Computed values

CsIF6 in R-3, no. 148; PET-MAD-S 1.6 (machine-learned potential); volume per atom 19 Å^3/atom